When Ge replacing Si next to O replacing C in 4H-carborundum (4H polytype, charge +1, spin 1/2, on the hexagonal site of C and the quasi-cubic site of Si, about Cs symmetry, nucleus: C with 3 Si at 1.86 to 1.87 Å and 1 Ge at 1.93 Å, 1.93 Å from the atom with the most spin) is calculated with r2SCAN on HSE06 geometries (remark: in a test radical the isotropic part was over 25% off the all-electron value), the isotropic ¹³C hyperfine coupling constant is 16.5 MHz and the axial component b of the carbon-13 hyperfine tensor (A∥ = a + 2b) is 5.71 MHz. We ran PBEsol on HSE06 geometries on substitutional Rh in diamond (carbon) (charge 0, spin 1/2, about C3v symmetry, nucleus: C with 4 C at 1.52 to 1.55 Å, 5.44 Å from the atom with the most spin, mean of 3 alike) and found that its isotropic ¹³C hyperfine coupling constant is 12.3 MHz, its axial component b of the carbon-13 hyperfine tensor (A∥ = a + 2b) is 1.13 MHz and its spin density integrated over the atom's Voronoi cell is 0.009 electrons.